DFT results

monoclinic Sr2IrGa2 (010) surface in C2/m, d_slab = 8.7 Å; HSE; computed band gap: 0.00 eV
tetragonal PrFe2Si2 (101) surface in I4/mmm, d_slab = 3.6 Å; GGA-PBEsol; computed band gap: 0.00 eV
tetragonal MgGa2GeN4 (100) surface in I-42m, d_slab = 11.4 Å; PBEsol+D3 (remark: doubtful: the gap is so narrow that the bands may be crossed or inverted); computed band gap: 0.13 eV
HfNi2Ga in Fm-3m; HSE; computed band gap: 0.00 eV